Computed values

| Compound | Space group | Case | Method | Remark | Result |
|---|---|---|---|---|---|
| underdense amorphous InGaZnO4 of density 5.24 g/cm³ | - | O atom (bonded to 2 In and 1 Ga at 1.81 to 2.16 Å), defect-free, quenched sample 2 | r²SCAN | such values missed their lab check; a learned potential made the glass | ¹⁷O C_Q 4.87 MHz; asymmetry parameter of the nuclear quadrupole interaction 0.17 |
| F-doped Σ5 (001) twist grain boundary of bcc Mo | - | interstitial, 2.01 solute atoms per nm² | r²SCAN + Landauer transport | this method missed its lab check on pure metals' clean boundaries; may not be converged | increase in resistance-area product over the clean boundary 0.27 fΩ m²; specific resistance 1.39 fΩ m²; mean electron reflection probability 63.2 %; Landauer conductance divided by cross-sectional area 0.4550 ×10¹⁵ S/m² |
| amorphous In-Ga-Zn oxide (In:Ga:Zn = 4:1:1) | - | O atom (of a hydroxyl; neighbours In at 2.06 Å (which has 5 O), In at 2.12 Å (6 O); H at 0.974 Å; 0.97 Å from the defect) at interstitial H (charge -1; as a hydroxyl; nearest metals Zn at 2.2 Å, In at 2.4 Å, In at 2.6 Å, Ga at 2.7 Å and Zn at 3.2 Å) | LAK ΔSCF on r²SCAN geometries | a learned potential made the glass; the structure isn't a minimum in HSE06; metals trap two of the electrons, and in HSE06 such forms are almost never as stable as charge +1; includes a lasting rearrangement of the glass; without the cell's charged background, about 0.2 eV higher per unit of positive charge | O 1s core-level binding energy shift relative to the O average in the defect-free film 1.42 eV |
| free-standing (100) slab of polar orthorhombic (Pca21) HfO2 with 4 cation layers | - | polar axis c, with 2 × (O replaced by 2 F) on each face per 25 Å² cell | r²SCAN+rVV10 | not checked against measurements; the k-mesh can miss a band edge | mean electron affinity χ of the two faces, referenced to the bulk conduction band minimum 4.49 eV |
| dried amorphous SiO2, with strained, exposed Si and 1.4 free OH per nm² | - | C atom (in C3H9Si; bonded to 3 H and Si; one of 3 alike) of reacted SiHMe3 (split into C3H9Si (on O) and H (on Si)), coverage 0.69 per nm² | r²SCAN ΔSCF on r²SCAN+rVV10 geometries | not checked against measurements; one small patch, and a learned potential made the glass; the surface is metastable, as it has a lower form; other products may be lower | core-level C 1s binding-energy shift (relative to C bonded to 3 H and Si in gaseous SiHMe3) -0.28 eV; initial-state part of the C 1s shift (relative to C bonded to 3 H and Si in gaseous SiHMe3) 0.58 eV; final-state (screening) part of the C 1s shift (relative to C bonded to 3 H and Si in gaseous SiHMe3) -0.86 eV |
| amorphous In-Ga-Zn oxide (In:Ga:Zn = 1:1:4) | - | H atom (neighbours Zn at 1.73 Å (which has 4 O), Zn at 2.02 Å (5 O); nearest O at 2.45 and 2.50 Å) with the most spin in its sphere at interstitial H (charge 0; as H on metal; nearest metals Zn at 1.7 Å, Zn at 2.0 Å, Zn at 3.0 Å, Zn at 3.2 Å and In at 3.3 Å) | LAK on r²SCAN geometries | a learned potential made the glass; the structure isn't a minimum in HSE06; this form is never the stable one in HSE06 | ¹H a_iso 832 MHz; principal ¹H hyperfine coupling constant of least magnitude 830 MHz; second-strongest principal hyperfine coupling to the hydrogen-1 nucleus 832 MHz; largest-magnitude eigenvalue of the ¹H hyperfine matrix 833 MHz |
| amorphous In2O3 (a-In2O3) | - | O atom (bonded to 4 In; 3.63 Å from the defect) at interstitial H (charge -1; as a hydroxyl; nearest metals In at 2.6 Å, In at 2.7 Å, In at 3.0 Å, In at 3.1 Å and In at 3.2 Å) | r²SCAN | such values missed their lab check; a learned potential made the glass; it may ionize in a larger cell; metals trap two of the electrons, and in HSE06 such forms are almost never as stable as charge +1; includes a lasting rearrangement of the glass | ¹⁷O C_Q -1.49 MHz; asymmetry parameter of the nuclear quadrupole interaction 0.63 |
| beta-Ga2O3 | C2/m | N on O's site next to N on O's site, charge -1, spin 1/2, on the O site with 3 Ga at a mean 1.87 Å and the O site with 3 Ga at a mean 1.87 Å, about C2h symmetry, nucleus: O with 3 Ga at 1.86 to 1.94 Å, 3.07 Å from the atom with the most spin, mean of 4 alike | HSE | this charge is never the stable one | ¹⁷O principal hyperfine coupling constant (smallest in magnitude) -0.27 MHz; ¹⁷O principal hyperfine coupling constant (middle by magnitude) -0.29 MHz; largest-magnitude principal value of the ¹⁷O hyperfine tensor -3.61 MHz; core-polarisation term of the isotropic ¹⁷O HFCC 0.76 MHz |
| a-TiO2 slab with 4.1 surface OH per nm² | - | reaction O-H* + MoCl5 → O-MoCl4* + HCl at a full inhibitor layer of ethanol (bound by EtOH + OH* → C2H5O* + H2O; 4.1 per nm²), less one molecule per cell,, 1.46 nm² cell | r²SCAN+rVV10 | not checked against measurements; one patch of a glass that a learned potential made; other bonds change too | reaction energy including product desorption, relative to the separated reactants -0.08 eV |
| gas-phase reaction In(iBu)3 → InH(iBu)2 + Me2C=CH2 | - | - | transition-state theory on PBE0-D3(BJ) | not checked against measurements | log10 k_uni (s⁻¹) in the high-pressure limit at 200 °C -1.2; log10 k_uni (s⁻¹) in the high-pressure limit at 300 °C 1.3; log10 k_uni (s⁻¹) in the high-pressure limit at 400 °C 3.0 |
| amorphous In-Ga-O with In:Ga = 1:1 | - | O atom (neighbours Ga at 1.95 Å (which has 5 O), In at 2.03 Å (3 O), In at 2.17 Å (5 O); 2.75 Å from the defect) at an O vacancy (charge +1; the missing O was bonded to 1 In and 2 Ga; nearest metals In at 1.5 Å, Ga at 1.8 Å, Ga at 3.5 Å, Ga at 3.5 Å and In at 3.5 Å) | HSE06 on r²SCAN geometries | not checked against measurements; a learned potential made the glass; this form is never the stable one in HSE06 | ¹⁷O Fermi contact term -27.2 MHz; principal ¹⁷O hyperfine coupling constant of smallest magnitude -16.1 MHz; intermediate-magnitude ¹⁷O A-tensor principal component -17.0 MHz; ¹⁷O hyperfine principal value (largest in magnitude) -48.4 MHz |
| amorphous phase of In-Ga-Zn-O with 1:4:1 cation stoichiometry | - | O atom (bonded to 3 Ga at 1.83 to 2.16 Å), defect-free, quenched sample 1 | HSE06 on r²SCAN geometries | such values missed their lab check; a learned potential made the glass | ¹⁷O C_Q -4.70 MHz |
| Ir | Fm-3m, No. 225 | complex formed by two interstitial nitrogen atoms, 108-site supercell | r²SCAN | - | N–N distance in the lowest-energy configuration found 3.26 Å |
| C migration in bulk fcc Rh | - | - | GGA-PBEsol | the same calculation in r2SCAN missed its lab check | Q = E_f + E_m (E_f = 0 if no defect must form) 1.82 eV |
| octafluorocyclobutane adsorbed on Ru(0001), with a quarter layer of O in hcp hollows (2×2) | - | coverage 0.99 per nm², intact | r²SCAN+rVV10 | - | deformation energy of the surface 0.01 eV; adsorbate deformation energy 0.01 eV; interaction energy between the distorted adsorbate and distorted surface -0.55 eV; dispersion component of the adsorption energy from the nonlocal correlation functional -0.40 eV |
| Si | - | substitutional Sc atom, net spin 1 μB at charge 0 and 0 μB at charge -1 | HISS + one-dimensional multiphonon theory with HSE06 coupling | from an extrapolated curve; near or past the s-wave limit, so it only shows fast capture; such values missed their lab check badly, and real capture can be far faster | hole capture cross-section σ_p at 300 K via direct multiphonon emission, defect charge q = -1 before capture 2.2e-14 cm² |
| Zr in place of Al at the 180° domain wall on (11-20) in wurtzite AlN | - | the armchair inversion boundary, charge +1, one defect per 107 Å² of wall, wall moving held flat | r²SCAN+rVV10 | not checked against measurements; uncorrected for its images' field, which can attract the wall | activation energy for the domain wall to step through the defect (easier direction) 1.737 eV; E_a for the wall step through the defect, harder direction 1.737 eV; E_a for domain-wall motion past the defect (overall, easy direction) 2.097 eV; overall activation energy for the domain wall to cross the defect, harder direction 2.097 eV |
| 8-formula-unit perovskite CaTiO3 cell containing 1 Ca in place of Ti and 1 vacant O site | - | lowest arrangement found, stress-free | GGA-PBEsol | not checked against measurements | energy relative to 0.875 perovskite CaTiO3 + 0.25 rock-salt CaO 297.7 meV per formula unit |
| amorphous Ga-Zn-O with Ga:Zn = 1:2 | - | Ga atom (bonded to 4 O; 3.78 Å from the defect) at an O vacancy holding two H (charge +2; as one H on metal and a hydroxyl; the missing O was bonded to 2 Ga and 1 Zn; nearest metals Ga at 1.8 Å, Ga at 1.9 Å, Zn at 2.3 Å, Zn at 2.7 Å and Zn at 3.6 Å) | r²SCAN | not checked against measurements; a learned potential made the glass; without the cell's charged background, about 0.2 eV higher per unit of positive charge; with the core hole its sign may differ | initial-state contribution to the Ga 1s binding energy shift from the average over Ga atoms in the defect-free film 0.55 eV; ΔE_B(Ga 1s, initial state) with respect to the same site in the defect-free cell 0.20 eV |
| clean Ti(0001) surface with adsorbed CH3CO2H | - | coverage 0.84 per nm², reacted: split into C2H3O (on Ti) and OH (on Ti), 1 C-O bond opened | r²SCAN+rVV10 | this method missed its lab check; the slab's magnetism is unchecked; the slab's magnetism is probably much exaggerated; other products may be lower | adsorption energy of the reacted state relative to the gas-phase molecule (negative if exothermic) -6.10 eV |
| silicon dangling bond with two O back-bonds and one Si back-bond near the SiO2/Si(001) interface (model no. 2) | - | 0.9 Å into the amorphous SiO2 from interface 1, total charge 0, reaction: Si• + H2O → Si-OH + H | r²SCAN | one path at one site in one model; the bonds that change differ from those named; not checked against measurements | TS energy referenced to the separated reactants, neutral dangling bond and gas-phase H2O 0.25 eV; ΔE_FS vs. DB⁰ + H2O(g) -0.29 eV |
| BN | F-43m, No. 216 | 1/6[11-2](111) slip, in the glide set, under 3% tensile strain along the plane's normal, counting the work against that constant stress | LDA on r²SCAN geometries | not checked against measurements | γ_us (normal relaxation only) 3579 mJ/m²; generalised stacking fault energy at complete slip, with relaxation restricted to the normal direction 91.8 mJ/m² |
| amorphous In-Ga-Zn oxide (In:Ga:Zn = 1:3:6) | - | Zn atom (bonded to 4 O; 3.78 Å from the defect) at interstitial H (charge +1; as a hydroxyl; nearest metals Ga at 2.4 Å, Zn at 2.4 Å, Zn at 2.6 Å, Ga at 3.2 Å and Zn at 3.4 Å) | r²SCAN | not checked against measurements; a learned potential made the glass; without the cell's charged background, about 0.2 eV higher per unit of positive charge; with the core hole its sign may differ | initial-state contribution to the Zn 1s binding energy shift from the average over Zn atoms in the defect-free film -0.02 eV; ΔE_B(Zn 1s, initial state) with respect to the same site in the defect-free cell 0.15 eV |
| the gas-phase dissociative ionization e⁻ + GaMe(OMe)2 → Ga(OMe)2 + CH3⁺ + 2 e⁻ | - | - | CCSD(T)//ωB97X-D3(BJ) | not checked against measurements | reaction threshold energy from thermochemistry at 0 K 13.12 eV |